DFT results

We ran PBE on a sheet of TiSnSe4 (+0.8% biaxial strain in its plane) and found that its mean NN distance is 2.621 Å, its thickness t measured between outermost atomic centres is 3.129 Å, its shortest Ti nearest-neighbour distance is 2.599 Å and its longest Ti bond length in the first coordination shell is 2.604 Å.
We ran HSE06 on GdGaO3 (#167) and found that its total magnetic moment per atom is 1.40 μ_B/atom.
We ran HSE06@PBE on CdZnTe2 (P-4m2) (-1.5% uniaxial strain along [100], other dimensions held) and found that its calculated energy band gap is 1.70 eV.
We ran PBEsol on Ti2Ta2Co5Ni (#99) and found that its mean atomic volume is 12.7 Å³/atom.
When GeSiN2O (Cm) (-1.5% uniaxial strain along [100]) is calculated with HSE06@PBE, the calculated smallest direct gap is 4.954 eV.
We ran MACE-MPA-0+D3(BJ) (machine-learned potential) on SbI3Cl8 (#2) (uniaxial [100] strain of +1%) and found that its ΔE vs. the undeformed cell is 0.141 meV/atom and its uniaxial stress (tension positive) is 0.134 GPa.
We ran PET-OMat-S (machine-learned potential) on FePO3 (#160) and found that its modulus of rigidity (Hill average) is 18.75 GPa, its Young's modulus (Voigt–Reuss–Hill average) is 52.28 GPa, its elastic constant C11 is 173.1 GPa, its elastic constant C12 is 105.9 GPa, its elastic constant C13 is 44.84 GPa and its elastic constant C33 is 85.29 GPa.
As measured, unstrained TiS2 (P-3m1) has a bulk modulus of 45.9 GPa. When TiS2 (#164) (in the unit cell of HfS2) is calculated with PBE+D3(BJ), the B0 is 14 GPa.
When stannite-type Cu2HgSiTe4 (under biaxial strain of -2.4% in the (001) plane) is calculated with MACE-MPA-0 (machine-learned potential), the lowest ω_opt(Γ) (< 0 if imaginary) is 38.86 1/cm.
Experimentally, BaTiO3 (phase not stated) has an electron mass of 10 m_e (smallest effective mass, slightly oxygen-deficient). We ran PBE+U on cubic BaTiO3 (Pm-3m) and found that its CBM effective mass is 0.69 m₀.
We ran PBE on GeSi2O6 (#5) and found that its mean atomic volume is 13.7 Å³/atom.
When Zn4GeSiO8 (I-4) (+4.5% uniaxial strain along [100], other dimensions held) is calculated with PBEsol, the ΔE vs. the undeformed cell is 11.46 meV/atom and the uniaxial stress (tension positive) is 7.415 GPa.